Simulation summary

LDA run on orthorhombic Si₁₁C (space group Pmm2, orthorhombic), neutral interstitial Si (Siᵢ), 48-atom cell, Si-rich (remark: doubtful: it includes the strain energy of another functional's geometry) finished: defect formation energy = 1.07 eV
r²SCAN+rVV10 run on orthorhombic K₃H₂F (space group Immm, orthorhombic), (100) face, 7.7 Å film finished: surface energy σ = 0.43 J/m²
HSE06 run on TiTaWAl, slab cut parallel to the (110) plane, about 12 Å thick, with Ga for the outermost Al finished: density of states within about 0.2 eV of the Fermi energy = 0.481 states/eV per atom
r²SCAN+SOC run on hexagonal Pt₂B (space group P6₃/mmc, hexagonal), substitutional Ru on the Pt site (Ru_Pt), 1 in 16 finished: density of states within about 0.4 eV of the Fermi energy = 0.491 states/eV per atom
PET-OMat-S (machine-learned potential) run on tetragonal Hf₂Zr₂PtAu₃ (space group I4mm, tetragonal) finished: shear sound speed (polycrystalline) = 2.093 km/s, Debye temperature (elastic) = 258.2 K
r²SCAN+rVV10 run on MgCN2 (space group Pnma), P substituting for N (site 2 of 2), 1 in 16 finished: calculated maximum bandgap in the neighbourhood of the Fermi energy = 3.217 eV, calculated electronic gap between occupied and empty levels = 3.217 eV
HSE06 run on monoclinic ZrTi₅C₆ (space group C2/m, monoclinic), (010) face, 13.9 Å film (remark: doubtful: it includes the strain energy of another functional's geometry) finished: surface energy σ = 3.99 J/m²
HSE06 run on tetragonal Pt₂AgSe₄ (space group I4₁/amd, tetragonal), substitutional Ir on the Pt site (Ir_Pt), 1 in 8 finished: density of states within about 0.4 eV of the Fermi energy = 0.371 states/eV per atom
PBEsol run on tetragonal YTi₂S₄I (space group P4/mmm, tetragonal), (101) face, 4.1 Å film finished: surface energy σ = 0.34 J/m²
r2SCAN run on Ra2LuSbO6 (space group Fm-3m), neutral Lu interstitial, 30-atom cell, from the pure elements finished: defect formation energy = 8.11 eV
HSE06 run on monoclinic Ga₄AlAsSb₄ (space group Cm, monoclinic), (010) face, 6.4 Å film finished: mean nearest-neighbour distance = 2.571 Å, geometric slab thickness excluding atomic radii = 4.865 Å, minimum atomic pair distance r_min = 2.432 Å
r2SCAN run on NiCu6Al (space group P4/mmm), Pt substituting for Cu (next to 2 Al, 8 Cu and 2 Ni), 1 in 24 finished: a = 3.631 Å, cell length c = 7.104 Å, mean distance between the dopant and its 12 nearest neighbours = 2.587 Å, change in average atomic volume = 1.230 %
r²SCAN+SOC run on orthorhombic W₂Al₃Ge (space group Amm2, orthorhombic) finished: volume per atom = 15.1 A^3/atom
N12 run on MgLaSn2 (space group I-42m), Sr substituting for La (12-fold site), 1 in 8 finished: density of states within about 0.4 eV of the Fermi energy = 0.417 states/eV per atom
HSE06 run on monoclinic In₂GaTe₂Se (space group C2, monoclinic), substitutional I on the Se site (I_Se), 1 in 5 finished: density of states within about 0.4 eV of the Fermi energy = 0.289 states/eV per atom
r2SCAN run on orthorhombic MgHf₂O₅ (space group Cmcm, orthorhombic), (001) face, 5.2 Å film finished: E_vac − E_CBM = 1.86 eV